Simulation summary

Crystal & Symmetry & Case & Method & Surface energy per unit area [J/m2] \\
\hline
tetragonal Ta3In(110) surface & P4/mmm, tetragonal & 7.2-Å-thick slab & PBEsol & 2.16 \\
monoclinic Cd5HgTe6(100) surface & C2, monoclinic & 6.9-Å-thick slab & HSE06 & 0.26 \\
rhombohedral Cd5S4Se(11-20) surface & R-3m, rhombohedral & 7.7-Å-thick slab & r²SCAN+D4 & 0.79 \\
monoclinic BaTeO4(001) surface & P2_1/c, monoclinic & 6.8-Å-thick slab & HSE06 & 0.47 \\